Computed values

the transition state of the gas-phase ligand exchange SiHCl3 + AlI3 → SiHCl2I + AlClI2, singlet path by ωB97X-D3(BJ) => d(Si–Cl) of the breaking bond 2.32 Å, Si–Cl Mayer BO (bond being broken) 0.70, d(Al–I) of the breaking bond 2.55 Å, Al–I Mayer BO (bond being broken) 0.81, interatomic distance R(Si-I) of the incipient bond 2.76 Å, MBO of the forming Si–I bond 0.64
inward H diffusion at stepped Mo(321), most weakly bound atom of a 14.4 atoms/nm² H adlayer (8 per cell), the rest remaining adsorbed, from its most stable subsurface site within 2.15 Å of the surface to its most stable site at a depth of 2.15–4.3 Å by RPBE on rescaled rev-vdW-DF2 geometries (remark: not checked against measurements) => overall ΔE‡ (no ZPE correction) 0.48 eV
conversion of surface-bound cyclo[CH(SiCl₃)CHCHCHCH] to surface-bound cyclo[CH(SiCl₂)CHCHCHCH] and one chlorine adatom on the scandium/silicon-terminated (010) face of ScSi (cell edges c < a < b) by optB88-vdW//rev-vdW-DF2 (remark: the same calculation in rev-vdW-DF2 missed its lab check) => activation energy (E_a) relative to the adsorbed reactant state 0.21 eV, transition-state energy referenced to the vapour-phase reactant -1.79 eV
amorphous InGaZnO₄ with a low mass density of 4.75 g cm⁻³, O atom (bonded to 1 In, 1 Ga and 1 Zn; to 2 In, 1 Ga and 1 Zn without the defect; 2.79 Å from the defect) at an O vacancy holding one H (charge -1; as H on metal; the missing O was bonded to 3 In; nearest metals In at 1.6 Å, In at 1.9 Å, In at 2.1 Å, Zn at 3.0 Å and Zn at 3.3 Å) by LAK on r²SCAN geometries (remark: such values missed their lab check; a learned potential made the glass; it may ionize in a larger cell; metals trap two of the electrons, and in HSE06 such forms are almost never as stable as charge +1) => C_Q (e²qQ/h) of ¹⁷O 4.04 MHz
amorphous HfO₂ with 6.7 OH/nm², HfCl4 adsorbed on a full inhibitor layer of 2,2,6,6-tetramethyl-3,5-heptanedione (enol) (bound by Hthd + OH* → C11H19O2* + H2O; 1.7 per nm²), less one molecule per cell,, 10 Pa gas pressure, 1.19 nm² cell by transition-state theory on r²SCAN+rVV10 (remark: not checked against measurements; one patch of a glass that a learned potential made; with estimated vibrations) => log10(equilibrium coverage) of the molecularly adsorbed species at 250 °C, as a fraction of sites and with reactions neglected 0.0
Ba-substituted m-phase Hf₀.₇₅Zr₀.₂₅O₂ (P21/c) with a Ba cation fraction of 3.12% and a compensating O-vacancy fraction of 1.56%, zero pressure, one Hf₂₃Zr₈BaO₆₃ SQS by r²SCAN+rVV10 (remark: not checked against measurements) => average high-frequency dielectric constant ε_∞ 4.65
the reaction Ru(Cp)* → Ru* + (Cp)* on Ru/Si-terminated CsCl-type RuSi(110) by RPBE//rev-vdW-DF2 (remark: this method puts whole depositions too far uphill) => energy of reaction with all species adsorbed separately 2.01 eV
fourth transition state in the aqueous cleavage of the Si-N bond of SiF3-NHSiH3 (a cluster model of silicon nitride) by H3PO4, 3 further explicit waters, etchant at 1 mol/L, associative path; at this point: Si-N breaks and 3 H transfers by ωB97M-V/SMD//B3LYP-D4 => IAO net charge q(Si) of the central atom 2.02 e, leaving-nitrogen IAO charge -1.03 e
SiC (P63mc), interstitial Na at the quadruple Shockley stacking fault (4,4) on (0001), 4H polytype, Zhdanov numbers counted towards the Si face, charge +1, relative to its lowest site in the bulk on the polar fault's lower-energy side by r²SCAN (VASP) (remark: not checked against measurements; uncertain by about 0.01 eV from the potential step across the fault) => E_seg (0.0 Å from the fault midplane, coordinated by 3 C + 3 Si) 0.125 eV, site energy at 2.2 Å from the fault center toward the anion face, next to 4 C 1.508 eV, site energy at 2.2 Å from the fault center toward the cation face, next to 4 Si and 6 C 1.917 eV, site energy at 2.8 Å from the fault center toward the cation face, next to 4 C 1.538 eV, site energy at 2.8 Å from the fault center toward the anion face, next to 4 Si and 6 C 1.887 eV, site energy at 4.7 Å from the fault center toward the anion face, next to 4 C 1.459 eV
amorphous SiO2 with 4.1 OH per nm², reaction O-H* + Ru(EtCp)2 → O-Ru(EtCp)* + EtCpH (Ru(EtCp)2 = bis(ethylcyclopentadienyl)ruthenium) at a full inhibitor layer of CF3COOH (bound by CF3COOH + OH* → C2O2F3* + H2O; 3.4 per nm²), 1.45 nm² cell by ωB97M-V//r²SCAN+rVV10 (remark: not checked against measurements; a higher saddle may lie on the way; crowded by its periodic images; from a constrained structure, not a true saddle; one patch of a glass that a learned potential made; the slab has a lower form) => activation barrier from the adsorbed state 3.71 eV
monoclinic InAl₇N₈ (#8), aluminum-site tantalum (Ta(Al)), at the 4b lattice site of an ordered alloy, with 4 nitrogen neighbours averaging 1.90 Å from the site, tantalum at a chemical potential of -3.05 eV and aluminum at -3.06 eV, taking the pure elements as zero by r²SCAN with HSE06 band edges (remark: not checked against measurements) => E_form at the VBM (q = +2) -2.98 eV, E_form at the VBM (q = +1) 0.24 eV, E_form at the VBM (q = 0) 4.17 eV, E_form at the VBM (q = -1) 8.79 eV, E_form at the VBM (q = -2) 13.92 eV, formation energy (E_F = E_g/2) 1.55 eV
Ir(111)-(2×2)-O (θ = 1/4, fcc sites), surface Ir atom (bonded to 9 Ir, and to O of the adsorbate; 1.2 Å below the adsorbate-free surface's top heavy atom) beside intact adsorbed H2O2, adsorbed at an areal density of 0.98/nm² by r²SCAN+rVV10 (remark: at best metastable, as a reacted form is lower) => minimum Ir–Ir bond length 2.70 Å, Ir-Ir bond length (max) 2.73 Å, Ir–O bond length to the adsorbate 2.19 Å